Calculated properties

Langmuir–Hinshelwood step Ni(tmeda)Cl2* + Al* → Ni(tmeda)Cl* + AlCl* on Ni(111), tmeda: tetramethylethylenediamine | harmonic transition-state theory on r2SCAN+rVV10//rev-vdW-DF2 (remark: the same calculation in rev-vdW-DF2 missed its lab check on barriers; no saddle was found on the path; further bonds break past the saddle) | log10 of the forward rate constant in s⁻¹ (200 °C, per site at unit coverages): 12.3 | log10 of the forward rate constant in s⁻¹ (300 °C, per site at unit coverages): 12.5 | log10 of the forward rate constant in s⁻¹ (400 °C, per site at unit coverages): 12.7 | log10 of the backward rate constant in s⁻¹ (300 °C, per site at unit coverages): -1.2
the reaction Ir(EtCp)* → Ir* + (EtCp)* on Ir(211) | harmonic transition-state theory on RPBE//rev-vdW-DF2 (remark: an adsorbate's ring lies on the surface, and has nearly left its metal; the saddle has no imaginary mode on a rigid slab; the barrier may be too low, as DFT didn't follow the whole path; a much lower path may exist) | log10 of the forward rate constant in s⁻¹ (200 °C): -1.0 | log10 of the forward rate constant in s⁻¹ (300 °C): 1.5 | log10 of the forward rate constant in s⁻¹ (400 °C): 3.3
reaction MoCp2* + O* → Mo(Cp)* + cyclo[CH(O)CHCHCHCH]* on Mo(111) | harmonic transition-state theory on RPBE//rev-vdW-DF2 (remark: an adsorbate's ring lies on the surface, and has nearly left its metal; only an estimate, as no saddle converged) | log10 of the forward rate constant in s⁻¹ (200 °C, per site at unit coverages): -10.8 | log10 of the forward rate constant in s⁻¹ (300 °C, per site at unit coverages): -6.7 | log10 of the forward rate constant in s⁻¹ (400 °C, per site at unit coverages): -3.8
reaction Ti(CH3CH(CH3)O)2* → Ti(CH3CH(CH3)O)* + CH3CH(CH3)O* on Si/Ti-terminated Ti5Si3(0001) | harmonic transition-state theory on r2SCAN+rVV10//rev-vdW-DF2 (remark: the same calculation in rev-vdW-DF2 missed its lab check on barriers; run without spin, with rev-vdW-DF2's change with spin added; the program warned about an electronic state; the saddle has no imaginary mode on a rigid slab) | log10 of the forward rate constant in s⁻¹ (200 °C): 4.8 | log10 of the forward rate constant in s⁻¹ (300 °C): 6.1 | log10 of the forward rate constant in s⁻¹ (400 °C): 7.0 | log10 of the backward rate constant in s⁻¹ (300 °C, per site at unit coverages): 1.5